Calculated properties

Formula, Space group, Case, Functional, Result
bismuth indium selenide (Bi₃InSe₆), "R3m, #160", valence-band holes, HSE06 + spin-orbit coupling, Seebeck coefficient α for a doping density of 1e+21/cm³ at 300 K 54 μV K⁻¹
FePS, P21/c, holes, HSE06 + spin-orbit coupling, Seebeck coefficient α for a doping density of 1e+18/cm³ at 300 K 509 μV K⁻¹; Seebeck coefficient α for a doping density of 1e+19/cm³ at 300 K 313 μV K⁻¹; Seebeck coefficient α for a doping density of 1e+20/cm³ at 300 K 136 μV K⁻¹; Seebeck coefficient α for a doping density of 1e+21/cm³ at 300 K 66 μV K⁻¹
Zn3Sb4O6F6, I-43m, holes, HSE06 + spin-orbit coupling, Seebeck coefficient α for a doping density of 1e+18/cm³ at 300 K 738 μV K⁻¹; Seebeck coefficient α for a doping density of 1e+19/cm³ at 300 K 540 μV K⁻¹; Seebeck coefficient α for a doping density of 1e+20/cm³ at 300 K 343 μV K⁻¹; Seebeck coefficient α for a doping density of 1e+21/cm³ at 300 K 156 μV K⁻¹
SrSb₂F₁₂, "P1̄, #2", conduction-band electrons, HSE06 + spin-orbit coupling, Seebeck coefficient α for a doping density of 1e+21/cm³ at 300 K -24 μV K⁻¹
SbAs₃Se₆, "P2₁/m, #11", conduction-band electrons, HSE06 + spin-orbit coupling, Seebeck coefficient α for a doping density of 1e+21/cm³ at 300 K -16 μV K⁻¹
Sr₃In₄Pb intermetallic, "Cmcm, #63", valence-band holes, HSE06 + spin-orbit coupling, Seebeck coefficient α for a doping density of 1e+18/cm³ at 300 K 3 μV K⁻¹; Seebeck coefficient α for a doping density of 1e+19/cm³ at 300 K 3 μV K⁻¹
MgZn4Se5, P3m1, holes, r2SCAN + spin-orbit coupling, Seebeck coefficient α for a doping density of 1e+18/cm³ at 300 K 422 μV K⁻¹; Seebeck coefficient α for a doping density of 1e+19/cm³ at 300 K 237 μV K⁻¹; Seebeck coefficient α for a doping density of 1e+20/cm³ at 300 K 132 μV K⁻¹; Seebeck coefficient α for a doping density of 1e+21/cm³ at 300 K 43 μV K⁻¹
bismuth indium sulfide (BiInS₂), "C2/c, #15", conduction-band electrons, HSE06 + spin-orbit coupling, Seebeck coefficient α for a doping density of 1e+18/cm³ at 300 K -1 μV K⁻¹; Seebeck coefficient α for a doping density of 1e+19/cm³ at 300 K -1 μV K⁻¹; Seebeck coefficient α for a doping density of 1e+20/cm³ at 300 K -1 μV K⁻¹; Seebeck coefficient α for a doping density of 1e+21/cm³ at 300 K 0 μV K⁻¹